{"formula": "amorphous aluminum silicon strontium oxide (Al₀.₅₉Si₀.₃₃Sr₀.₀₈O₁.₆₂₅)", "xc": "r2SCAN+rVV10", "remark": "a learned potential made the glass", "⟨Z*⟩ of Al [e]": 2.74, "⟨Z*⟩ of O [e]": -1.76, "⟨Z*⟩ of Si [e]": 3.12, "⟨Z*⟩ of Sr [e]": 2.50}
{"formula": "a-SbTe₉", "xc": "r2SCAN+rVV10", "remark": "a learned potential made the glass; its conductivities tend to be high", "Cahill-Watson-Pohl minimum thermal conductivity at T = 300 K [W/mK]": 0.22, "Cahill–Pohl κ_min in the high-temperature limit [W/mK]": 0.23, "longitudinal speed of sound [km s⁻¹]": 2.15, "shear wave velocity [km s⁻¹]": 1.16}
{"formula": "amorphous Zn48In39Sn13 oxide", "xc": "DFT (r2SCAN)", "remark": "a learned potential made the glass", "static dielectric constant": 15.015}
{"formula": "a-Al₂SiO₅", "case": "holes trapped by the film itself, site-to-site average", "xc": "hybrid DFT (HSE06)", "remark": "this method missed its lab check; a learned potential made the glass; HSE06 spreads holes too much in silica", "ε_vert(+1→0) − E_VBM [eV]": 2.57, "vertical trap depth below the conduction band edge for q = +1 → 0 [eV]": 3.17}
{"formula": "amorphous Ge18Ga16Te66", "xc": "r2SCAN+rVV10", "remark": "a learned potential made the glass", "harmonic phonon specific heat at 100 K [J g⁻¹ K⁻¹]": 0.180, "harmonic phonon specific heat at 150 K [J g⁻¹ K⁻¹]": 0.204, "harmonic phonon specific heat at 200 K [J g⁻¹ K⁻¹]": 0.214, "harmonic phonon specific heat at 250 K [J g⁻¹ K⁻¹]": 0.220, "harmonic phonon specific heat at 300 K [J g⁻¹ K⁻¹]": 0.223, "harmonic phonon specific heat at 400 K [J g⁻¹ K⁻¹]": 0.226}
{"formula": "amorphous Hf51La40Y9 oxide", "xc": "r2SCAN+rVV10", "remark": "a learned potential made the glass", "density (d) [g/cm3]": 7.645, "Young's modulus E [GPa]": 104.542, "mean coordination of the cations": 6.464, "avg. bond length [Å]": 2.282, "formation energy [eV per atom]": -3.768}
{"formula": "a-SiN₁.₃₃₃", "case": "S_N defect", "xc": "hybrid DFT (HSE06)", "remark": "this method failed its lab check in oxides; a learned potential made the glass", "site-to-site standard deviation of the ε(0/-1) transition level relative to the valence band maximum [eV]": 0.66, "site-to-site standard deviation of the ε(+1/-1) transition level relative to the valence band maximum [eV]": 0.47}
{"formula": "a-Si₂₉.₂Y₁₀.₈O₃₁.₂N₂₈.₈", "xc": "r2SCAN+rVV10", "remark": "a learned potential made the glass", "electronic dielectric constant": 3.68, "static dielectric constant": 10.7}
{"formula": "Fe-B-Al metallic glass (27 at.% B and 5 at.% Al, balance Fe)", "xc": "DFT (r2SCAN)", "remark": "a learned potential made the glass", "mass per unit volume [g/cm3]": 6.90}
{"formula": "a-Te-S-Si (32 at.% S and 11 at.% Si, balance Te)", "xc": "r2SCAN+rVV10", "remark": "a learned potential made the glass; the alloy has partly unmixed", "harmonic phonon specific heat at 100 K [J g⁻¹ K⁻¹]": 0.196, "harmonic phonon specific heat at 150 K [J g⁻¹ K⁻¹]": 0.228, "harmonic phonon specific heat at 200 K [J g⁻¹ K⁻¹]": 0.247, "harmonic phonon specific heat at 250 K [J g⁻¹ K⁻¹]": 0.258, "harmonic phonon specific heat at 300 K [J g⁻¹ K⁻¹]": 0.266, "harmonic phonon specific heat at 400 K [J g⁻¹ K⁻¹]": 0.275}
{"formula": "amorphous silicon germanium barium oxide (Si₀.₆₁Ge₀.₂₆Ba₀.₁₃O₁.₈₇)", "xc": "r2SCAN with HSE06's shift", "remark": "a learned potential made the glass", "theoretical Tauc gap energy ET [eV]": 5.620, "optical constant n at 633 nm": 1.591}
{"formula": "Cu-Ca-B metallic glass (32 at.% Ca and 12 at.% B, balance Cu)", "xc": "DFT (r2SCAN)", "remark": "a learned potential made the glass; this method failed its lab check", "total thermal conductivity at 600 K [W/mK]": 9.92}
{"formula": "amorphous ZrO2", "case": "holes trapped by the film itself, mean over sites", "xc": "hybrid DFT (HSE06)", "remark": "this method failed its lab check; a learned potential made the glass", "U_eff = E(q+1) + E(q−1) − 2E(q) at q = +1 [eV]": -0.79}
{"formula": "Co₉P metallic glass", "xc": "DFT (r2SCAN)", "remark": "a learned potential made the glass; some cells are partly ordered", "harmonic phonon specific heat at 500 K [J g⁻¹ K⁻¹]": 0.430, "harmonic phonon specific heat at 600 K [J g⁻¹ K⁻¹]": 0.434}
{"formula": "amorphous lanthanum titanium hafnium oxide (La₀.₃₈Ti₀.₃₃Hf₀.₂₉O₁.₈₁)", "xc": "r2SCAN+rVV10", "remark": "a learned potential made the glass", "Cahill-Watson-Pohl minimum thermal conductivity at T = 300 K [W/mK]": 0.86, "Cahill–Pohl κ_min in the high-temperature limit [W/mK]": 0.95, "longitudinal speed of sound [km s⁻¹]": 4.83, "shear wave velocity [km s⁻¹]": 2.49}
{"formula": "amorphous Sb40As20Te40", "xc": "r2SCAN+rVV10", "remark": "a learned potential made the glass; this method failed its lab check; its conductivities tend to be low", "Allen–Feldman thermal conductivity κAF at 300 K [W/mK]": 0.162, "heat diffusivity at 300 K [mm²/s]": 0.131}